DFT results

At the HSE level, Ca2Bi2Se5 (P-3m1, no. 164) shows a theoretical E_gap of 1.62 eV.
At the r2SCAN+rVV10 level, In4As3Te (I-42m) shows a theoretical E_gap of 0.00 eV.
According to r²SCAN, Nd3IO7 (Cmc21) (no spin) (remark: 4f levels left out) has a theoretical E_gap of 3.50 eV.
When AgAlGeSe4 (phase not stated) is measured, the band gap is 2.02 eV. At the r2SCAN+rVV10 level, AgAlGeSe4 (I-4, no. 82) shows a theoretical E_gap of 1.79 eV.
According to HSE, V2O3(SO4)2 (C2/c, no. 15) has a theoretical E_gap of 3.52 eV.
According to HSE, Cu3ScSe3 (R-3, no. 148) has a theoretical E_gap of 1.68 eV.
According to PBE0, BiZr15O32 (P1, no. 1) has a theoretical E_gap of 1.76 eV.
At the r²SCAN level, CuGeAsSe (Pmn2_1, no. 31) shows a theoretical E_gap of 0.00 eV.
At the GW (G0W0@r2SCAN) level, Y3BiO6 (R-3) (start: r²SCAN) shows a theoretical E_gap of 4.40 eV.
According to r²SCAN, HgZn3O4 (Pmn2_1, no. 31) has a theoretical E_gap of 0.11 eV.
At the HSE level, ZnTiN2 (P63/mmc) shows a theoretical E_gap of 1.04 eV.
According to r2SCAN+D4, ZnC4N2H14Br4 (P2_1/c, no. 14) has a theoretical E_gap of 3.46 eV.